Calculated properties

We ran r2SCAN+rVV10 on a Pnnm Ti2Se(100)/P63mc CdS(11-20) stack (remark: this method failed a lab check: work of separation) and found that its work of separation W_sep is 2.15 J/m^2.
We ran r2SCAN+rVV10 with HSE06 band edges on P-3m1 Pr2O2Se(01-11) on P-43m Cu3VSe4(100) (remark: 4f levels left out) and found that its valence band offset (Pr2O2Se relative to Cu3VSe4) is -0.282 eV and its conduction band offset (Pr2O2Se relative to Cu3VSe4) is 1.02 eV.